formula	symmetry	method	result	observed
beta-Ag2Te	-	r²SCAN+rVV10	mass per unit volume 8.45 g/cc; formation energy ΔEcp relative to the most competing phases -46 meV/atom; cohesive energy 3.03 eV atom⁻¹; density of states at the Fermi energy 0.01 per eV per atom	density 8.405 g/cm³ (III, hessite, monoclinic, 298 K, natural mineral), cohesive energy 2.82 eV per atom (heats of formation)
Ir5Ge2B	I4/mcm	r²SCAN	mass per unit volume 16.95 g/cc; formation energy ΔEcp relative to the most competing phases 380 meV/atom; cohesive energy 6.06 eV atom⁻¹; density of states at the Fermi energy 0.73 per eV per atom	-
K2Cs	Fd-3m	PBEsol	mass per unit volume 1.39 g/cc; formation energy ΔEcp relative to the most competing phases -4 meV/atom; density of states at the Fermi energy 0.81 per eV per atom	-
CoFe2Re2WP3	Pnma	r²SCAN	mass per unit volume 12.89 g/cc; formation energy ΔEcp relative to the most competing phases 64 meV/atom; cohesive energy 5.54 eV atom⁻¹; density of states at the Fermi energy 0.38 per eV per atom	-